Formula	Space group	System	Method	Remark	Energy of substitution [eV]
Ca2Rh3Zn	R-3m	Li substituting for Zn, 1 in 4	PET-OMat-S (machine-learned potential)	-	0.73
Sn₃Pt₂S₁₀	C2/m	Br_{S} center (site 1 of 5), 1 in 30	MACE-MPA-0+D3(BJ) (machine-learned potential)	-	-0.19
Cr₄VTe₈	P3̄m1	Sn_{Cr} center (8-fold site), 1 in 8	PET-OMat-S (machine-learned potential)	-	0.34
1T-titanium ditelluride	-	Ta_{Ti} center, 1 in 9	DFT-r2SCAN	doubtful: it includes the strain energy of another functional's geometry	1.30
ScHfTi₂Sb₂	I4mm	Mo_{Ti} center, 1 in 10	DFT-PBEsol	-	0.51
Fr₂RbScF₆	Fm3̄m	Ti_{Sc} center, 1 in 4	DFT-PBEsol	-	2.67
Ca₂MgCu₂	P3̄m1	Cd_{Mg} center, 1 in 6	r2SCAN+rVV10	-	-0.09
Ti₂Ni₂Zn₃	R3̄m	Pt_{Ni} center, 1 in 8	r2SCAN+rVV10	-	-0.94
Ti₄C₃O	Cmmm	B_{C} center (site 2 of 2), 1 in 12	DFT-r2SCAN	-	0.99
ZrS	P4/nmm	Ti substituting for Zr, 1 in 16	DFT-HSE06	-	0.52
powellite (calcium molybdate)	-	K_{Ca} center, 1 in 4	DFT-HSE06	-	6.25
YRh₂Sn	I4/mmm	Al_{Sn} center, 1 in 8	DFT-HSE06	doubtful: it includes the strain energy of another functional's geometry	-0.25
Ta₃MnSe₈	Imm2	P_{Se} center (site 4 of 4), 1 in 16	PET-OMat-S (machine-learned potential)	not the ground state; doubtful: it includes the strain energy of another functional's geometry	0.75
Ta₂W₂SSe₇	P3m1	Bi_{Se} center (site 3 of 7), 1 in 21	r2SCAN+D3(BJ)	-	2.57
V5BGe3	P63/mcm	C substituting for B, 1 in 4	r2SCAN+SOC	-	0.37
Ni₂Zn₃Ge	Fd3̄m	Mn_{Ni} center, 1 in 8	DFT-HSE06	-	1.17
PNF₂	Cmc2₁	Ge_{N} center, 1 in 8	PBEsol+D3(BJ)	doubtful: it includes the strain energy of another functional's geometry	3.56
Sc2Mn2O7	Fd-3m	Y substituting for Sc, 1 in 8	TM	doubtful: it includes the strain energy of another functional's geometry	-0.49
GaAl₆As₇	R3	Si_{As} center (site 1 of 3), 1 in 28	DFT (LDA)	doubtful: it includes the strain energy of another functional's geometry	1.94
PbSi5Ge6	P3m1	P substituting for Ge (site 2 of 6), 1 in 18	DFT-r2SCAN	-	-0.26
niobium monosulfide	P3̄m1	O_{S} center, 1 in 18	DFT-HSE06	-	-0.35
Sc4SeS3	Cmmm	P substituting for S (site 1 of 2), 1 in 12	DFT-PBEsol	-	0.56
D022 NbAl3	I4/mmm	Ge substituting for Al (site 2 of 2), 1 in 27	MS-B86bl	doubtful: it includes the strain energy of another functional's geometry	0.45
Fe₃CoP₄	Pm	Mn_{Co} center, 1 in 4	DFT-PBEsol	-	0.21